First-principles data

gaseous B(OEt)2⁺, singlet, cation of: diethoxoboron by ωB97X-D3(BJ) → central atom–ligand distance d(B–O) 1.257 Å, O-B-O bond angle 175 °
amorphous InGaZnO4, Zn atom (bonded to 5 O at 1.94 to 2.29 Å), defect-free, quenched sample 5 by HSE06 on r2SCAN geometries (remark: such values missed their lab check; a learned potential made the glass) → ⁶⁷Zn quadrupolar coupling constant C_Q 22.8 MHz
alpha-Al2O3 [R-3c], interstitial W, in its lowest form at each charge by DD-r2SCAN (remark: the same atoms are lower as another defect; a doubtful state; not checked against measurements) → (4+/2+) thermodynamic transition level above the valence band edge 4.19 eV, rate of change with pressure of E_T − E_V for the (+4/+2) level -13 meV/GPa, pressure derivative of the (+4/+2) level depth below the conduction-band minimum 63 meV/GPa
additional ruthenium atom in the amorphous Ta3N5 matrix, most stable site in each amorphous cell, cell-averaged by r2SCAN (remark: not checked against measurements; a learned potential made the glass) → (4+/3+) thermodynamic transition level above the valence band edge 0.35 eV, (3+/2+) thermodynamic transition level above the valence band edge 0.66 eV
CaHgPb [P63/mmc], r²SCAN geometry by LAK + Boltzmann transport with a constant mean free path (remark: not checked against measurements) → orbital contribution to the transverse MR ratio (3-axis avg., B·λ = 100 T·nm) 2.8 %, orbital contribution to the transverse MR ratio (3-axis avg., B·λ = 1000 T·nm) 56 %, orbital Δρ_∥/ρ_0 averaged over three axes at Bℓ = 100 T·nm 0.72 %, orbital Δρ_∥/ρ_0 averaged over three axes at Bℓ = 1000 T·nm 10 %
copper (Cu) [Fm-3m], cleavage along a (111) plane doped with Zr at Cu sites, 4.52 Zr atoms/nm² (1 per 4 primitive surface cells), charge-neutral supercell, cleaved between atomic layers 2.06 Å apart by r2SCAN (remark: not checked against measurements) → change in work of separation per Zr solute atom vs. the undoped crystal, without surface relaxation -0.44 eV, σ_max of the rigid traction–separation curve 19.7 GPa, relative change in maximum cleavage stress compared with the pristine crystal -11.3 %
gaseous NbCl5, 10 Pa in N2 carrier gas at 100 Pa by PBE0-D3(BJ) (remark: not checked against measurements) → base-10 logarithm of the equilibrium fraction of formula units that are monomeric at 100 °C 0.0, base-10 logarithm of the equilibrium fraction of formula units that are monomeric at 200 °C 0.0, base-10 logarithm of the equilibrium fraction of formula units that are monomeric at 300 °C 0.0, base-10 logarithm of the equilibrium fraction of formula units that are monomeric at 400 °C 0.0
Si(001)-(2×1):H surface, apart from the reacting sites, reaction Si3H8(g) → SiH(SiH3)2* + H* (dissociative adsorption) at the two atoms of one dimer (bare Si and bare Si), 2.36 nm² simulation cell by HSE06-D3(BJ)//r2SCAN+rVV10 with a ωB97M-V cluster correction (remark: r2SCAN+rVV10 missed its lab check on barriers) → barrier height referenced to the adsorbed state 0.41 eV, E_TS relative to separated reactants -0.36 eV, E_a,rev 2.46 eV, energetic span δE, max(E_j − E_i) with state j after state i 0.41 eV
clean (110) facet of Mo, C6H6 adsorbed, 1.12 nm² periodic slab model by transition-state theory on r2SCAN+rVV10 → Arrhenius desorption activation energy of the intact molecule at 250 °C 2.82 eV, log10 of the prefactor of molecular desorption in s⁻¹ at 250 °C 17.2, base-10 logarithm of the rate constant for desorption of the intact molecule in s⁻¹ at 150 °C -16.5, base-10 logarithm of the rate constant for desorption of the intact molecule in s⁻¹ at 250 °C -10.0, base-10 logarithm of the rate constant for desorption of the intact molecule in s⁻¹ at 350 °C -5.7, base-10 logarithm of the rate constant for desorption of the intact molecule in s⁻¹ at 450 °C -2.6
freestanding ZrO2 membrane with (101) faces and 8 cation layers, derived from the polar oIII polymorph (Pca2_1), polar along c, added F⁻/H⁺ ion pairs at 1 per 37 Å² cell, anion on the positive face and cation on the negative by r2SCAN+rVV10 (remark: not checked against measurements) → vertical distance from cation layer 7 to cation layer 8, counted from the surface with positive bound charge 1.639 Å
freestanding HfO2 membrane with (112) faces and 8 cation layers, derived from the tetragonal P42/nmc polymorph, hkl for a 3.6 × 3.6 × 5.2 Å cell, adsorbate-free, in-plane cell optimized, areas quoted as cleaved by PBEsol on r2SCAN+rVV10 geometries (remark: not checked against measurements) → energy of the parent bulk crystal relative to the bulk monoclinic (P21/c) phase 134.8 meV per cation
one K atom on substrate-free graphene with a V_6 hole (one C6 ring removed) and one H attached to each of its 6 rim atoms by r2SCAN+rVV10 (remark: not checked against measurements) → cross-layer diffusion barrier starting at the landing site 1.89 eV